DFT results

We ran GGA-PBEsol on ordered Sc0.5Ga0.25Al0.25N (space group P4/mmm) and found that its me* is 0.29 m_e.
When MgSiS3 (space group R-3) is calculated with PBEsol+D3(BJ), the E_form is -1.06 eV per atom.
When RbCdSbF6 (space group P312) is calculated with r²SCAN, the me* is 1.08 m_e.
We ran r²SCAN on delta-Pd2Al3 (space group P-3m1) and found that its atomic volume is 15.9 Å³ per atom.